- amorphous HfO2 with 6.7 OH per nm², HfI4 adsorbed on a full inhibitor layer of bis(dimethylamino)dimethylsilane (bound by SiMe2(NMe2)2 + H* → SiC4H12N* + C2H7N; 1.7 per nm²), less one molecule per cell,, 1.19 nm² cell, gas at 10 Pa: transition-state theory on rev-vdW-DF2//r2SCAN+rVV10 (remark: not checked against measurements; one patch of a glass that a learned potential made; with estimated vibrations) log₁₀ of the equilibrium fractional surface coverage of the undissociated molecule at 250 °C, reactions excluded -5.7
- clean tungsten (110) surface, TaCl5 adsorbed on a full inhibitor layer of (dimethylamino)trimethylsilane (bound by SiMe3(NMe2) → SiC5H14N* + ½ H2; 2.0 per nm²), less one molecule per cell,, surface cell area 1.48 nm², p = 10 Pa: transition-state theory on rev-vdW-DF2//r2SCAN+rVV10 (remark: not checked against measurements; with estimated vibrations) log₁₀ of the equilibrium fractional surface coverage of the undissociated molecule at 400 °C, reactions excluded 0.0
- amorphous Si3N4 with 4.3 NH2 and 4.3 NH per 100 Å² of surface, dichlorobis(cyclopentadienyl)hafnium adsorbed on a full inhibitor layer of acetic acid (bound by AcOH + NH2* → C2H3O2* + NH3; 4.3 per nm²), surface cell area 1.16 nm², p = 10 Pa: transition-state theory on optB88-vdW//r2SCAN+rVV10 (remark: not checked against measurements; one patch of a glass that a learned potential made; the slab has a lower form; with estimated vibrations) log₁₀ of the equilibrium fractional surface coverage of the undissociated molecule at 250 °C, reactions excluded -3.9
- methylated a-SiO2 (SiOCH model) with 2.8 Si-CH3 and 1.4 OH per nm², MoO2Cl2 adsorbed on a full inhibitor layer of trimethoxy(propyl)silane (bound by Si(nPr)(OMe)3 + H* → SiC5H13O2* + CH4O; 0.7 per nm²), surface cell area 1.45 nm², p = 10 Pa: transition-state theory on HSE06-D3(BJ)//r2SCAN+rVV10 (remark: not checked against measurements; one patch of a glass that a learned potential made; the slab may have a lower form; with estimated vibrations) log₁₀ of the equilibrium fractional surface coverage of the undissociated molecule at 400 °C, reactions excluded -10.1